Simulation summary

formula  case  method  remark  change in adsorption energy from the clean surface (positive if weaker) [eV]
NH2 adsorbed on Mo(110) precovered with 1.7 PhEt per nm²  1.75 nm² cell, PhEt: ethylbenzene  optB88-vdW//rev-vdW-DF2  the same calculation in rev-vdW-DF2 missed its lab check on clean surfaces; the search may have missed a lower arrangement of the layer; the clean surface's cell may differ in width  0.11
NH2NH adsorbed on Ru(0001) precovered with 1.9 (EtCp) per nm²  1.59 nm² cell  rev-vdW-DF2  this method missed its lab check on clean surfaces; the clean surface's cell may differ in width  0.41
Ir(acac)(CO)2 adsorbed on Ir(111) precovered with 11.2 Al per nm²  1.61 nm² cell, acac: acetylacetonate  r2SCAN+rVV10//rev-vdW-DF2  the same calculation in rev-vdW-DF2 missed its lab check on clean surfaces; the surface itself rearranges; a bond is so stretched that an adsorbate may be little more than its pieces; the layer rearranges into a higher form than its reference, and a lower one may exist; it may split as it lands; the search may have missed a lower arrangement of the layer; it binds differently on the clean surface  -0.87
H₂ on Rh(111) at an initial Cp coverage of 2.5 nm⁻²  periodic surface cell of 1.57 square nanometres  r2SCAN+rVV10//rev-vdW-DF2  the same calculation in rev-vdW-DF2 missed its lab check on clean surfaces; an adsorbed state may be short-lived; it may split as it lands; the slab's lower magnetic state isn't used; the clean surface's cell may differ in width  0.25
Al(CH3)3 adsorbed on Al-terminated RuAl(100) precovered with 16.7 F per nm²  1.07 nm² cell  rev-vdW-DF2  this method missed its lab check on clean surfaces; the surface itself rearranges; an adsorbed state may be short-lived; it binds differently on the clean surface  1.06
Co(CO) adsorbed on Co/Si-terminated CoSi(100) precovered with 12.8 Si per nm²  1.17 nm² cell  r2SCAN+rVV10//rev-vdW-DF2  the same calculation in rev-vdW-DF2 missed its lab check on clean surfaces; the energy of spin polarization is rev-vdW-DF2's; the slab's lower magnetic state isn't used  -1.07
CH₂C(CH₂)N on the Ni/Si-terminated NiSi(111) surface at an initial Si adatom coverage of 13.0 nm⁻²  periodic surface cell of 1.16 square nanometres  rev-vdW-DF2  this method missed its lab check on clean surfaces; the surface itself rearranges  0.35
Cu(acac)2 adsorbed on Al-terminated θ-CuAl2(001) precovered with 2.7 CH3CH(CH2)CH3 per nm²  1.83 nm² cell, acac: acetylacetonate  r2SCAN+rVV10//rev-vdW-DF2  the same calculation in rev-vdW-DF2 missed its lab check on clean surfaces; the surface itself rearranges; it may split as it lands; a bond is so stretched that an adsorbate may be little more than its pieces; the search may have missed a lower arrangement of the layer  0.30
Ni(CO)₄ on the Al/Ni-terminated NiAl(110) surface at an initial Ni adatom coverage of 22.4 nm⁻²  periodic surface cell of 0.94 square nanometres  RPBE//rev-vdW-DF2  the same calculation in rev-vdW-DF2 missed its lab check on clean surfaces; the surface itself rearranges; an adsorbed state may be short-lived; it may split as it lands; it binds differently on the clean surface  -2.13